DFT-r2SCAN predicts that Ca2CuGe2 (space group C2/m) has a line resistivity at 8 nm linewidth and 300 K (square cross-section, r2SCAN) of 34.3 uOhm cm.